{"formula": "bond cleavage in SiHCl3* giving SiHCl2* + Cl* on Si-terminated C54-TiSi2(111) after preadsorption of 13.2 F atoms nm⁻²", "case": "cell cross-section 1.36 nm^2", "xc": "r²SCAN+rVV10//rev-vdW-DF2", "remark": "the same calculation in rev-vdW-DF2 missed its lab check on clean surfaces' barriers; the surface itself rearranges; counts from the reactant's rearranged layer; the search may have missed a lower arrangement of the layer; may include a further rebuilding of the surface; the layer is metastable; further bonds break past the saddle", "energy of the transition state relative to the gas-phase reactant [eV]": 2.41, "energy of the transition state less that on the clean surface, both relative to the gas [eV]": 2.06}
{"formula": "SiCl2I2(ads) → SiCl2I(ads) + I(ads) on Si-terminated Mo5Si3(110)", "xc": "RPBE//rev-vdW-DF2", "remark": "DFT didn't follow the whole path", "energy of the transition state relative to the gas-phase reactant [eV]": 0.58}